bare InP(001)(2×4) mixed-dimer surface, neutral Be atom on In's site, 2.77 nm² surface cell; HSE06-D3(BJ)//r²SCAN+rVV10 (remark: r2SCAN+rVV10 missed its lab check; includes a rearrangement of the surface); segregation energy from the sixth atomic layer to the second atomic layer (a fourfold site next to one cation) (negative if favourable) 0.28 eV
bare InP(001)(2×4) mixed-dimer surface, neutral Zn atom on In's site, 2.77 nm² surface cell; r²SCAN+rVV10 (remark: this method missed its lab check; includes a rearrangement of the surface); segregation energy from the sixth atomic layer to the second atomic layer (a fourfold site next to one cation) (negative if favourable) 0.00 eV